{"formula": "TiZrN2", "sg": "P4/mmm", "xc": "DFT-PBEsol", "mean density of states in a window of roughly ±0.2 eV centred on EF [states/eV per atom]": 0.404, "⟨vF⟩ [10⁵ m/s]": 7.517}
{"formula": "WTaN2", "sg": "P-6m2", "case": "(11-20) slab, thickness t = 4.4 Å", "xc": "DFT-PBE", "mean density of states in a window of roughly ±0.2 eV centred on EF [states/eV per atom]": 0.862}
{"formula": "NbTa2C3", "sg": "P-3m1", "xc": "DFT-PBEsol", "mean density of states in a window of roughly ±0.2 eV centred on EF [states/eV per atom]": 0.303, "modulus of rigidity (Hill average) [GPa]": 221.6, "VRH Young's modulus [GPa]": 545.1, "C11 [GPa]": 617.6, "C12 [GPa]": 174.2, "C13 [GPa]": 218.7}
{"formula": "cupric oxide", "sg": "P42/mmc", "case": "(101) slab, thickness t = 10.1 Å", "xc": "optB86b-vdW", "mean density of states in a window of roughly ±0.2 eV centred on EF [states/eV per atom]": 0.600}
{"formula": "MnP-type ZrTe", "sg": "Pnma", "case": "(001) surface, 3.5 Å film", "xc": "DFT (LDA)", "mean density of states in a window of roughly ±0.2 eV centred on EF [states/eV per atom]": 1.727}
{"formula": "anatase IrO2", "sg": "I41/amd", "case": "(110) surface, 6.8 Å film", "xc": "r2SCAN+D3(BJ)", "mean density of states in a window of roughly ±0.2 eV centred on EF [states/eV per atom]": 0.627}
{"formula": "zirconium carbosulfide MAX phase", "case": "(11-20) slab, thickness t = 8.5 Å", "xc": "DFT (LDA)", "mean density of states in a window of roughly ±0.2 eV centred on EF [states/eV per atom]": 0.472}
{"formula": "rock salt aluminum arsenide", "case": "(001) slab, thickness t = 10.5 Å", "xc": "PBEsol+SOC", "mean density of states in a window of roughly ±0.2 eV centred on EF [states/eV per atom]": 0.387}
{"formula": "TiZrGe2Si2", "sg": "C2", "case": "(100) slab, thickness t = 4.4 Å", "xc": "DFT (LDA)", "mean density of states in a window of roughly ±0.2 eV centred on EF [states/eV per atom]": 0.606}
{"formula": "NbMnAs2", "case": "(10-10) thin film, ≈9-Å-thick layer", "xc": "DFT-PBEsol", "mean density of states in a window of roughly ±0.2 eV centred on EF [states/eV per atom]": 0.761, "spin polarization ratio near the Fermi energy [%]": -33.59, "maximum atom-resolved spin moment [μ_B]": 3.270}
{"formula": "FeNi", "sg": "P4mm", "case": "(110) slab, thickness t = 5.3 Å", "xc": "DFT-PBE", "mean density of states in a window of roughly ±0.2 eV centred on EF [states/eV per atom]": 1.171, "spin polarization ratio near the Fermi energy [%]": -63.43, "maximum atom-resolved spin moment [μ_B]": 3.003}
{"formula": "rock salt hafnium nitride", "case": "(001) slab, thickness t = 13.6 Å", "xc": "DFT (r2SCAN)", "mean density of states in a window of roughly ±0.2 eV centred on EF [states/eV per atom]": 0.268}
{"formula": "SrAl2Si2", "case": "(11-20) film, about 8 Å thick (on the ordered crystal's own axes), with Y for the outermost Sr", "xc": "DFT (r2SCAN)", "remark": "doubtful", "mean density of states in a window of roughly ±0.2 eV centred on EF [states/eV per atom]": 0.471}
{"formula": "MoW", "sg": "Cmmm", "xc": "optB86b-vdW", "mean density of states in a window of roughly ±0.2 eV centred on EF [states/eV per atom]": 0.543, "⟨vF⟩ [10⁵ m/s]": 7.805}
{"formula": "TaZr2C2N", "sg": "I4/mmm", "xc": "DFT-PBEsol", "mean density of states in a window of roughly ±0.2 eV centred on EF [states/eV per atom]": 0.284}
{"formula": "Ni2Pd", "sg": "I4/mmm", "case": "(101) slab, thickness t = 12.9 Å", "xc": "DFT (LDA)", "mean density of states in a window of roughly ±0.2 eV centred on EF [states/eV per atom]": 1.894, "spin polarization ratio near the Fermi energy [%]": -78.80, "maximum atom-resolved spin moment [μ_B]": 0.833}
{"formula": "AlCrMo", "sg": "I4mm", "case": "(110) slab, thickness t = 11.0 Å", "xc": "DFT-PBE", "remark": "doubtful", "mean density of states in a window of roughly ±0.2 eV centred on EF [states/eV per atom]": 0.875}
{"formula": "MoW2Si6", "sg": "Immm", "case": "(001) slab, thickness t = 14.5 Å", "xc": "DFT (LDA)", "mean density of states in a window of roughly ±0.2 eV centred on EF [states/eV per atom]": 0.437}
{"formula": "Ni2GeSi", "sg": "Pmm2", "case": "(110) slab, thickness t = 6.9 Å", "xc": "DFT-PBEsol", "mean density of states in a window of roughly ±0.2 eV centred on EF [states/eV per atom]": 0.368}
{"formula": "WTiCP", "sg": "R3m", "case": "(11-20) slab, thickness t = 4.7 Å", "xc": "DFT-PBE", "mean density of states in a window of roughly ±0.2 eV centred on EF [states/eV per atom]": 0.544}
{"formula": "rock-salt ScN", "sg": "Fm-3m", "xc": "DFT (LDA)", "mean density of states in a window of roughly ±0.2 eV centred on EF [states/eV per atom]": 0.032}
{"formula": "Ag2CuSb", "sg": "Pmn21", "case": "(010) surface, 10.3 Å film", "xc": "DFT (r2SCAN)", "mean density of states in a window of roughly ±0.2 eV centred on EF [states/eV per atom]": 0.258}
{"formula": "AuCuTe", "sg": "Cmcm", "xc": "DFT (LDA)", "mean density of states in a window of roughly ±0.2 eV centred on EF [states/eV per atom]": 0.205}
{"formula": "C54 titanium disilicide", "sg": "Fddd", "case": "(001) slab, thickness t = 4.3 Å", "xc": "PBE+rVV10L", "mean density of states in a window of roughly ±0.2 eV centred on EF [states/eV per atom]": 0.791}